First-principles data

Formula & Case & Functional & Remark & IAO atomic charge of oxygen in the electronic ground state [e] \\
\hline
amorphous HfO$_{2}$ on single-layer WS$_{2}$ & O atom (bonded to 3 Hf at 2.02 to 2.20 Å; 2.2 Å from the defect's centre; 4.1 Å into the amorphous HfO2 from the interface) at an O vacancy (charge +2; 3.2 Å into the amorphous HfO2 from the interface) in a stack & HSE06 on HSE06+D3(BJ) geometries & one small model of the interface & -0.79 \\